First-principles data

| compound | system | theory | remark | result |
|---|---|---|---|---|
| a free-standing (010) film of 5 cation layers cut from non-polar orthorhombic (Pbcn) Hf0.5Zr0.5O2 | indexed on a 4.9 × 5.7 × 5.2 Å cell, Hf and Zr in alternate planes, bare | HSE06 on r2SCAN+rVV10 geometries | not checked against measurements; the k-mesh can miss a band edge | depth of the bulk conduction band minimum below the higher of the two surface vacuum levels 2.40 eV; χ (bulk CBM, lower-E_vac side) 2.17 eV |
| m-ZrO₂ (111) slab in vacuum (P21/c, 6 cation layers) | no adsorbates | one-shot HSE06 on r2SCAN+rVV10 orbitals and geometries | not checked against measurements; the k-mesh can miss a band edge | EA (bulk band edge, mean of both faces) 2.65 eV |
| substrate-free HfO₂ film with a thickness of 6 cation layers, cut parallel to the (001) plane of the polar Pca21 crystal | polar axis [001], coverage of 3 H₂O per 26 Å² on each face, with 1 H⁺ per 26 Å² shifted from the positive face to the negative face | one-shot HSE06 on r2SCAN+rVV10 orbitals and geometries | not checked against measurements; the lowest empty level may be a vacuum state; some molecules are loosely bound and turn easily; sensitive to the arrangement of H; the k-mesh can miss a band edge | electron affinity (EA) on the face with positive polarisation charge 1.71 eV; χ (P⁻ surface) 0.59 eV; calculated band gap (counting any surface states) 5.43 eV |